DFT results

r2SCAN+rVV10 run on LiBS₃ (No. 62) finished: enthalpy of formation = -0.73 eV/atom
r2SCAN+U run on infinite-layer CaCuO₂ finished: enthalpy of formation = -2.05 eV/atom
r²SCAN run on SrAs₂S₄ (No. 1) finished: enthalpy of formation = -0.79 eV/atom
r²SCAN run on ordered Cd₀.₇₅Zn₀.₂₅S (No. 215) finished: enthalpy of formation = -0.84 eV/atom
r²SCAN run on beta-SrCN₂ finished: enthalpy of formation = -0.98 eV/atom; vs lab value: SrCN2 (phase not stated): formation enthalpy -72.5 kcal/mol (298 K)
r2SCANh run on Pb2PtO4 (Pbam) finished: enthalpy of formation = -1.00 eV/atom
r²SCAN run on TiZn₄ (No. 74) finished: enthalpy of formation = -0.17 eV/atom
r²SCAN run on Mn₄FeGe (No. 65) finished: enthalpy of formation = -0.08 eV/atom
rev-vdW-DF2 run on inverse perovskite Ca₃TlN finished: enthalpy of formation = -0.75 eV/atom
r²SCAN run on CaNiN (No. 131) finished: enthalpy of formation = -0.76 eV/atom
r2SCAN+rVV10 run on HfPd15Sn4 (P4/mmm) finished: enthalpy of formation = -0.61 eV/atom
r2SCAN+rVV10 run on MgCd3S4 (P-43m) finished: enthalpy of formation = -1.00 eV/atom
r²SCAN run on La3Pd5 (P-62m), no spin finished: enthalpy of formation = -0.88 eV/atom
r2SCAN+D4 run on Cd(NH₂)I (No. 62) finished: enthalpy of formation = -0.44 eV/atom
r²SCAN run on ScZr₇ (No. 187) finished: enthalpy of formation = 0.00 eV/atom
r²SCAN run on CaO3 (Aea2) finished: enthalpy of formation = -1.54 eV/atom
HSE06 run on La₂ZnO₄ (No. 62) finished: enthalpy of formation = -2.93 eV/atom
r²SCAN run on LiGa₃P₂Se₂ (No. 115) finished: enthalpy of formation = -0.78 eV/atom
r²SCAN run on GdRu₃B₂ (No. 191) finished: enthalpy of formation = -0.48 eV/atom
r²SCAN run on Nb3Ga2 (P4/mbm) finished: enthalpy of formation = -0.45 eV/atom
HSE06 run on Pr2SeS2 (Pnma) finished: enthalpy of formation = -2.27 eV/atom
r²SCAN run on Th₂CI₃ (No. 72) finished: enthalpy of formation = -1.01 eV/atom
r²SCAN run on EuGd₂Te₄ (No. 10) finished: enthalpy of formation = -1.74 eV/atom
r2SCAN+U run on AgVTeO₆ (No. 163) finished: enthalpy of formation = -1.40 eV/atom